According to rev-vdW-DF2, interstitial P in the subsurface of Si-terminated TaSi2(10-12) (1.0 P atoms/nm², most stable site 2.15 to 4.3 Å deep) (remark: metastable, as a structure with a displaced host atom lies over 1 eV lower) has a lowest of the three vibrational frequencies of P (host atoms fixed) of 243 1/cm, a wavenumber ν̃ of the second highest of three localised phosphorus vibrations in a static lattice of 353 1/cm and a largest of the three phosphorus vibration frequencies in the rigid-lattice approximation of 533 1/cm.